First-principles data

MgCd4STe4 (space group R3m, no. 160) by DFT-PBEsol → directionally averaged hole effective mass (harmonic mean) 0.193 m_0
MgZnSiO4 (space group Cmc21) by r2SCAN+D4 → directionally averaged hole effective mass (harmonic mean) 1.419 m_0
GaTlCdSe2Te2 (space group C2, no. 5) by DFT (LDA) → directionally averaged hole effective mass (harmonic mean) 0.132 m_0
Sc3CuO6 (space group P-1) by DFT-r2SCAN (remark: doubtful) → directionally averaged hole effective mass (harmonic mean) 1.285 m_0